First-principles data

Formula, Space group, System, experimental value, Theory, Theoretical energy band gap [eV]
PtGa, P4/mmm, -, "PtGa (B20, P213): band gap 0 eV (a metal, no gap)", GGA-PBE, 0.0
Ni2SiAs, Pmn21, lattice fixed to that of Ni2GaAs, -, GGA-PBEsol, 0.0